Relaxed structures from a DFT study of an O vacancy near the interface of amorphous SiO2 on β-Ga2O3(010)

They can include metastable forms and reference structures, such as a clean host or a free molecule. Learned potentials proposed many of the starting structures, and made any amorphous part.

A periodic cell (Ga128O351Si80), relaxed in HSE06:
559
Lattice="9.5114 11.2917 0 -14.9839 11.2917 0 0 0 24.9266" pbc="T T T"
O 1.218 3.113 0.129
O -1.524 14.389 0.107
O -6.244 16.407 0.332
O -2.305 2.741 0.441
O -3.494 5.143 0.352
O -5.058 14.013 0.427
Ga -5.523 5.11 0.525
Ga -2.476 6.748 0.497
O -4.618 10.514 0.519
O 7.62 10.505 0.518
Ga -8.257 16.397 0.541
Ga -5.233 18.023 0.499
Ga 0.221 4.551 0.58
Ga -2.521 15.829 0.556
Ga -10.867 12.186 0.68
Ga 1.374 12.2 0.68
O -7.653 7.038 0.776
O 4.604 7.039 0.794
O -3.842 8.083 0.785
O -8.252 9.609 0.803
O 4.008 9.623 0.806
O -8.861 12.625 0.786
O 3.388 12.651 0.824
O -9.712 15.452 0.798
O 2.522 15.469 0.779
O -6.588 19.367 0.786
O 1.129 6.103 0.904
O -1.615 17.382 0.893
O 0.503 8.783 0.973
Ga -6.673 10.39 0.975
Ga 5.587 10.401 0.987
Ga -14.406 11.242 1.03
Ga -2.167 11.239 1.012
O -12.763 11.965 1.032
O -0.522 11.961 1.024
O -2.235 20.061 0.956
Ga 2.885 6.423 1.228
Ga 0.141 17.708 1.214
O -1.507 6.822 2.065
O -4.257 18.105 2.061
O -0.715 4.144 2.178
Ga 0.411 7.461 2.22
Ga -9.336 9.551 2.225
Ga 2.919 9.561 2.226
O -2.244 9.812 2.196
O -3.463 15.428 2.158
Ga -2.335 18.743 2.208
O -4.977 21.1 2.197
O 0.012 1.199 2.332
O -5.328 5.911 2.273
O -2.735 12.49 2.313
Ga -10.524 15.131 2.32
Ga 1.722 15.132 2.304
O -8.057 17.202 2.285
Ga -2.492 3.422 2.396
Ga -6.59 7.228 2.392
Ga 5.666 7.229 2.409
O -5.91 8.95 2.358
O 6.34 8.953 2.368
O -10.453 10.963 2.356
O 1.795 10.967 2.357
Ga -7.897 12.844 2.377
Ga 4.361 12.849 2.406
O -11.195 13.423 2.381
O 1.045 13.425 2.367
O -7.15 14.53 2.372
O 5.107 14.534 2.384
Ga -5.239 14.705 2.383
O 3.174 5.155 2.518
O -9.821 7.726 2.494
O 2.435 7.735 2.504
Ga -3.982 9.095 2.494
O -6.631 11.5 2.488
O 5.626 11.505 2.503
Ga -13.086 13.07 2.484
Ga -0.849 13.068 2.472
O 0.432 16.443 2.506
Ga -6.717 20.385 2.495
Ga 0.284 4.318 3.745
O -3.001 4.839 3.739
Ga -2.366 6.583 3.715
Ga -1.089 9.948 3.711
Ga -2.466 15.606 3.729
O -5.744 16.123 3.736
Ga -5.111 17.869 3.713
Ga -3.821 21.239 3.713
Ga -1.01 0.907 3.798
O -2.219 2.279 3.834
Ga -5.008 4.591 3.755
O 0.875 6.07 3.846
O 0.028 8.514 3.788
O -8.288 9.651 3.834
O 3.963 9.657 3.838
Ga -3.752 12.197 3.783
O -4.963 13.567 3.825
O -1.211 14.276 3.84
Ga -7.745 15.875 3.767
O -1.872 17.357 3.833
O -2.71 19.801 3.779
O 1.538 2.987 3.854
O -7.522 6.949 3.922
O 4.732 6.952 3.938
O -3.639 7.904 3.859
Ga -6.471 10.233 3.933
Ga 5.782 10.232 3.941
O -4.43 10.455 3.868
O 7.825 10.456 3.874
O -12.7 11.701 3.901
O -0.46 11.702 3.892
Ga -10.67 11.985 3.885
Ga 1.571 11.985 3.884
O -8.857 12.619 3.913
O 3.385 12.618 3.925
O -9.568 15.3 3.903
O 2.68 15.297 3.886
O -6.377 19.195 3.861
Ga 2.878 6.344 4.02
Ga 0.134 17.632 4.004
O -0.69 4.061 5.288
O -5.234 5.715 5.339
O -1.454 6.738 5.305
O -2.054 9.725 5.302
O -2.785 12.392 5.34
Ga -0.953 13.01 5.345
O 5.025 14.497 5.35
O -3.434 15.351 5.277
O -4.197 18.028 5.301
Ga -2.371 18.653 5.346
O -4.786 21.018 5.303
O -0.04 1.102 5.354
Ga -2.523 3.456 5.357
Ga -6.471 7.064 5.433
Ga 0.371 7.366 5.354
O -9.899 7.638 5.405
O 2.353 7.642 5.414
O -5.9 8.85 5.372
O 6.349 8.851 5.38
Ga -3.895 9.114 5.388
Ga -9.267 9.398 5.357
Ga 2.98 9.403 5.357
O -10.497 10.757 5.399
O 1.743 10.755 5.395
Ga -7.854 12.753 5.44
Ga 4.398 12.754 5.442
Ga -13.191 13.01 5.357
O -11.211 13.287 5.388
O 1.028 13.288 5.376
O -7.227 14.497 5.35
Ga -5.264 14.743 5.352
Ga -10.581 15.053 5.435
Ga 1.664 15.052 5.416
O 0.42 16.413 5.449
O -7.968 17.006 5.353
Ga -6.627 20.408 5.388
O 3.163 5.126 5.468
Ga 5.781 7.064 5.452
O -6.656 11.365 5.453
O 5.598 11.369 5.457
O -2.269 2.208 6.813
O 1.549 2.886 6.837
Ga 0.328 4.249 6.805
O -3.017 4.735 6.813
Ga -2.464 6.51 6.834
O -3.665 7.897 6.837
O -5.011 13.498 6.81
O -1.198 14.177 6.825
Ga -2.417 15.541 6.795
O -5.756 16.023 6.816
Ga -5.207 17.799 6.83
O -6.402 19.191 6.836
Ga -1.044 0.863 6.868
Ga -5.02 4.497 6.854
O 0.907 6.002 6.897
O 0.118 8.482 6.909
O -8.296 9.555 6.917
O 3.952 9.559 6.917
Ga -1.06 9.877 6.855
Ga -6.447 10.127 6.914
Ga 5.803 10.125 6.914
O -4.417 10.402 6.878
O 7.836 10.404 6.883
O -12.682 11.654 6.901
O -0.443 11.654 6.892
Ga -10.708 11.91 6.928
Ga 1.531 11.909 6.92
Ga -3.786 12.152 6.856
O -8.894 12.503 6.939
O 3.346 12.501 6.928
Ga -7.756 15.789 6.868
O -1.838 17.293 6.883
O -2.619 19.772 6.902
Ga -3.792 21.171 6.855
Ga 2.923 6.273 6.999
O -7.466 6.857 6.958
O 4.788 6.858 6.981
O -9.603 15.214 6.989
O 2.642 15.213 6.97
Ga 0.179 17.563 6.976
Ga -2.499 3.33 8.319
O -0.668 3.955 8.311
Ga -3.916 9.08 8.345
Ga -13.197 12.977 8.297
Ga -0.96 12.979 8.285
O -7.238 14.372 8.332
O 5.008 14.373 8.32
Ga -5.238 14.62 8.32
O -3.411 15.245 8.303
Ga -6.647 20.375 8.343
O -0.01 0.986 8.385
O -5.149 5.676 8.379
O -1.491 6.634 8.395
Ga 0.36 7.234 8.435
O -9.906 7.583 8.418
O 2.349 7.581 8.43
O -5.925 8.815 8.397
O 6.323 8.816 8.403
O -2.059 9.629 8.387
O -6.695 11.325 8.429
O 5.559 11.327 8.422
O -2.753 12.273 8.373
O -7.878 16.967 8.396
O -4.233 17.926 8.388
Ga -2.386 18.527 8.429
O -4.791 20.925 8.387
O 3.158 5.075 8.489
Ga -6.425 7 8.498
Ga 5.829 6.998 8.524
Ga -9.301 9.346 8.456
Ga 2.944 9.347 8.453
O -10.511 10.734 8.489
O 1.728 10.731 8.479
Ga -7.94 12.664 8.504
Ga 4.31 12.664 8.48
O -11.222 13.278 8.483
O 1.015 13.278 8.465
O 0.41 16.366 8.463
Ga -10.532 15.063 8.624
Ga 1.707 15.066 8.6
O -2.924 4.559 9.747
O -2.145 2.092 9.826
O 1.438 2.752 9.818
Ga 0.282 4.168 9.847
O -3.733 7.795 9.758
O -4.884 13.377 9.824
O -1.311 14.04 9.809
Ga -2.466 15.458 9.842
O -5.654 15.847 9.763
O -6.473 19.091 9.752
Ga -0.972 0.737 9.939
Ga -4.879 4.356 9.867
O 0.899 5.884 9.934
Ga -2.538 6.382 9.888
Ga -1.082 9.691 9.946
Ga -6.464 10.132 9.866
Ga 5.783 10.133 9.859
O -4.439 10.352 9.86
O 7.815 10.357 9.866
Ga -3.712 12.021 9.927
Ga -7.601 15.642 9.886
O -1.85 17.175 9.92
Ga -5.276 17.677 9.883
Ga -3.812 20.99 9.945
Ga 2.902 6.263 10.004
O -7.465 6.869 9.988
O 4.799 6.854 10.024
O -0.06 8.216 10.024
O -8.315 9.589 9.983
O 3.93 9.589 9.979
O -12.704 11.471 9.979
O -0.467 11.463 9.971
Ga -10.786 11.974 9.982
Ga 1.455 11.977 9.962
O -8.971 12.491 10.036
O 3.275 12.49 10.002
Ga 0.148 17.57 9.971
O -2.799 19.51 10.022
O -9.443 15.397 10.081
O 2.789 15.399 10.062
O -7.123 14.354 11.226
O 5.127 14.374 11.213
Ga -2.518 3.179 11.298
O -9.874 7.535 11.321
O 2.385 7.529 11.339
Ga -4.125 8.741 11.299
Ga -13.214 12.922 11.268
Ga -0.978 12.909 11.257
Ga -5.257 14.447 11.305
O 0.752 16.332 11.332
Ga -6.859 20.049 11.288
O -0.643 3.805 11.429
O 3.508 5.014 11.372
Ga -6.941 5.73 11.353
O -5.009 5.704 11.381
O -2.354 9.573 11.387
O -11.377 13.149 11.434
O 0.858 13.15 11.402
O -3.389 15.093 11.427
Ga -9.654 16.994 11.383
O -7.713 16.988 11.411
O -5.078 20.871 11.384
O -5.938 9.168 11.503
O 6.305 9.166 11.495
O -6.858 11.407 11.506
O 5.401 11.41 11.482
O 0.067 0.811 11.592
Ga -9.185 9.184 11.589
Ga 3.061 9.189 11.586
O -2.681 12.097 11.586
Ga -8.029 12.842 11.612
Ga 4.237 12.846 11.555
Ga -2.159 18.435 11.649
O -2.398 6.159 11.691
Ga 0.586 7.14 11.65
O -5.106 17.496 11.683
O 1.607 10.349 11.829
O -10.63 10.357 11.838
Ga 0.702 14.788 12.185
Ga -11.529 14.772 12.257
Si -3.834 6.231 12.469
Si -2.261 10.756 12.491
O -1.103 14.428 12.542
Si -6.533 17.554 12.479
Si -4.986 22.05 12.492
O 1.636 3.135 12.563
Si -6.695 10.165 12.583
Si 5.555 10.174 12.568
O -0.066 8.474 12.717
O -2.783 19.771 12.732
Si 0.296 4.114 12.781
O 0.601 5.659 12.764
O -4.12 7.759 12.825
Si -2.444 15.402 12.775
O -2.14 16.948 12.756
O -6.848 19.079 12.818
O -2.428 2.316 12.896
O -0.719 11.048 12.865
O -12.957 11.05 12.877
O -5.165 13.598 12.91
O -8.088 9.523 12.985
O 4.16 9.542 12.977
Si -11.709 9.929 13
Si 0.526 9.922 12.986
O 3.163 12.849 12.982
O -7.153 6.243 13.112
O -9.06 12.823 13.085
O 5.134 6.154 13.158
O -3.224 10.442 13.702
O 1.845 15.037 13.724
O -5.951 21.734 13.7
O -3.747 5.285 13.768
O -5.821 10.647 13.825
O 6.434 10.664 13.803
O -10.424 14.965 13.847
O -6.385 16.655 13.807
O -0.394 3.471 14.085
O -3.122 14.751 14.081
Si 2.988 13.835 14.195
Si -1.726 2.567 14.305
Si -9.194 13.827 14.297
Si -4.461 13.856 14.317
Si 1.802 16.681 14.313
Si -10.432 16.632 14.375
O -11.21 9.993 14.538
O 1.021 9.974 14.523
O -7.873 14.684 14.48
Si 7.783 10.886 14.646
O 4.337 14.575 14.573
Si -4.468 10.879 14.661
O 3.002 5.539 14.816
O 0.257 16.849 14.788
O -1.448 1.132 15.021
Si -3.964 4.264 14.988
O -4.193 12.418 15.035
Si -6.661 15.609 14.993
O -2.663 3.4 15.315
O -5.386 14.705 15.325
O 2.341 13.102 15.45
O -6.74 5.427 15.572
O 1.282 7.491 15.609
O -9.477 16.724 15.641
O -1.45 18.808 15.625
O -9.612 13.13 15.674
Si -11.012 9.134 15.889
Si 1.224 9.107 15.867
O -4.564 9.931 15.947
O 7.673 9.942 15.931
Si 2.33 6.333 16.076
Si -0.406 17.633 16.06
O -4.321 5.007 16.365
O -5.236 7.416 16.388
O -7.049 16.312 16.388
O -7.951 18.727 16.407
O -9.6 9.575 16.543
O 2.632 9.562 16.509
Si -5.632 5.891 16.65
O -7.077 9.27 16.581
O 5.157 9.261 16.56
O -8.649 7.119 16.715
O 3.585 7.121 16.743
Si -8.352 17.206 16.689
Si -5.515 8.94 16.79
Si 6.721 8.961 16.782
O -12.125 9.501 17.004
O 0.106 9.465 16.979
Si 1.918 13.28 16.984
O 1.65 5.267 17.114
O 0.403 12.739 17.083
O -1.084 16.559 17.092
Si -8.435 8.66 17.173
Si 3.796 8.673 17.168
Si -10.086 13.313 17.217
O -11.555 12.612 17.252
O 1.978 14.838 17.426
O -10.279 14.913 17.512
O 2.907 12.467 17.97
O -6.145 5.6 18.16
O -8.856 16.963 18.213
O 0.939 1.814 18.253
O 6.955 9.144 18.348
O -1.936 13.143 18.285
O -4.5 13.327 18.314
O -1.606 2.112 18.367
O -5.272 9.072 18.36
O 8.864 10.93 18.444
O -7.067 13.275 18.423
O -3.434 10.911 18.48
Si -12.53 12.632 18.541
Si -0.413 12.663 18.473
O 5.333 13.232 18.539
Si -12.263 9.656 18.613
Si -0.045 9.662 18.58
Si -1.627 16.745 18.633
O -0.485 5.381 18.75
Si 1.123 5.467 18.655
Si 2.57 15.61 18.735
O -3.234 16.631 18.719
O -8.527 8.608 18.792
O 3.698 8.659 18.788
Si -9.676 15.706 18.811
Si -0.399 1.179 18.886
Si -3.263 12.471 18.884
O 1.625 6.957 18.971
O -1.191 8.635 19.031
O -0.486 11.15 18.977
O -1.133 18.239 18.951
O -3.886 19.901 19.039
O -12.69 11.133 19.078
Si -8.564 13.109 19.051
Si -5.759 13.899 19.147
Si -2.883 2.633 19.205
Si 3.855 13.019 19.165
O -2.796 4.239 19.293
Si 7.889 9.97 19.332
O -5.563 15.497 19.268
O -10.894 9.423 19.438
O 1.309 9.436 19.432
Si -4.396 9.937 19.365
O 0.358 13.6 19.527
Si -9.871 8.189 19.604
Si 2.362 8.228 19.607
O -11.83 13.629 19.592
O 3.433 14.533 19.578
O -8.814 14.621 19.652
O 1.405 16.056 19.748
O 1.643 4.435 19.798
O -1.095 15.729 19.784
O -10.853 16.135 19.82
Si -4.419 16.497 19.816
Si -1.661 5.243 19.852
O -2.417 6.629 20.104
O -5.162 17.895 20.057
Si -2.13 8.194 20.247
Si -4.863 19.455 20.224
O -6.263 20.213 20.199
Si 3.016 3.77 20.345
O -3.543 8.929 20.26
O 7 10.849 20.347
O -8.689 12.03 20.261
Si 0.27 15.024 20.3
O -5.326 10.798 20.358
O 3.745 12.016 20.414
O -0.463 1.139 20.525
O -3.35 12.48 20.516
O -5.781 13.35 20.672
O 6.67 13.415 20.741
O -9.569 7.8 21.123
O 2.672 7.855 21.129
Si -4.83 12.134 21.157
Si 7.558 12.136 21.18
O -3.745 16.093 21.247
O -0.984 4.831 21.28
O -1.43 8.584 21.644
O -4.189 19.827 21.638
Si -9.262 11.692 21.756
Si 3.035 11.686 21.837
O -10.772 12.237 21.832
O 1.519 12.227 21.824
O -11.777 14.718 21.913
O 0.48 14.684 21.866
O -9.047 10.121 22.075
O 3.246 10.123 22.174
Si -9.372 8.598 22.508
Si 2.877 8.597 22.541
Si -1.134 4.211 22.746
O -4.904 11.913 22.703
O 7.423 11.871 22.718
Si -3.869 15.483 22.722
O -0.254 2.861 22.844
Si -11.556 13.309 22.784
Si 0.704 13.292 22.763
O -2.975 14.144 22.813
O -2.717 3.848 22.948
O -8.425 12.496 22.887
O -5.45 15.109 22.929
O 3.817 12.534 22.963
O -13.073 12.741 22.985
O -0.815 12.722 22.963
O 4.094 7.743 23.24
O -8.135 7.783 23.219
Si -1.871 8.715 23.175
Si -4.613 19.982 23.17
O -10.694 8.44 23.422
O 1.544 8.442 23.441
O -3.413 9.306 23.365
O -6.15 20.582 23.364
O -1.904 7.276 23.845
Si -1.968 13.392 23.831
Si 0.764 2.115 23.859
O -0.844 9.708 23.921
O -4.646 18.55 23.854
O -3.576 20.98 23.895
O -5.874 6.269 24.043
O -0.824 5.018 24.11
O -3.555 16.297 24.079
O -8.612 17.547 24.055
Si -6.944 7.438 24.22
Si 5.303 7.425 24.23
O -10.898 13.492 24.212
O 1.341 13.493 24.2
O -6.007 8.809 24.299
O 6.237 8.797 24.286
Si -3.23 3.748 24.45
Si -11.537 9.427 24.445
Ga -4.785 12.248 24.441
Ga 7.473 12.257 24.45
Si -7.974 12.845 24.362
Si 4.289 12.884 24.419
O -7.489 14.418 24.352
O 4.77 14.458 24.398
Si -5.985 15.01 24.423
O -0.145 0.893 24.53
Si 0.71 9.438 24.463
O -10.707 10.769 24.465
O 1.546 10.777 24.475
O -2.887 12.172 24.496
Si -4.432 9.111 24.573
Si -7.175 20.395 24.569
O -6.651 11.927 24.729
O 5.614 11.961 24.757
